RPBE predicts that the (112) surface of SrSm2FeSe5 (space group I4/mcm) has an adsorption energy of atomic oxygen at the GGA-RPBE level of -0.37 eV, an adsorption energy of CO calculated with the RPBE functional of -0.59 eV and a RPBE adsorption energy of O relative to that of CO of 0.22 eV.
r2SCAN predicts that the Sr-Ac-Rh compound SrAcRh (space group Pnma) has a mass density of 7.34 g cm⁻³, a formation energy with respect to competing phases of 100 meV per atom, a cohesive energy of the solid of 3.98 eV per atom and a total DOS at the Fermi energy of 0.36 per eV per atom.
r2SCAN gives a neutral Cu vacancy in ZrCu4Ag (space group F-43m) (Cu-rich) a formation energy E$_f$ of 1.21 eV.
r2SCAN predicts that the zinc nickel fluoride ZnNiF$_6$ (space group R$\bar{3}$) has an E$_{form}$ of -2.05 eV per atom.
HISS predicts that the radium gallium oxide Ra$_3$Ga$_2$O$_6$ (space group I4/mmm) has a band gap calculated with HISS of 2.84 eV and a calculated excess of the smallest direct bandgap over the fundamental bandgap at the HISS level of 0.38 eV.
r2SCAN gives skutterudite SrRu$_4$Sb$_{12}$ a mean formation energy of a set of vacancies of 1.98 eV.
r²SCAN+rVV10 gives the (11$\bar{2}$0) surface of Y-Re-Al compound Y$_2$ReAl$_3$ (space group P6$_3$/mmc) a workfunction of 3.83 eV.
HSE06+D3 predicts that ordered AlSb$_{0.5}$As$_{0.5}$ (space group I$\bar{4}$2d) has a V/N of 24.9 Å3/atom.
r2SCAN gives W5Pt3 (space group Cmmm) a G of 141 GPa and a Young's modulus of 368 GPa.
r²SCAN+rVV10 predicts that Rh$_3$AsSe$_7$ (space group R3) has a net magnetization of 0.00 μ_B/atom.
r2SCAN gives ZnAl10O16 (space group R3m) a bulk modulus B of 214 GPa.
r²SCAN+rVV10 predicts that Bi3AsTe6 (space group P21/m) has a net magnetization of 0.00 μ_B/atom.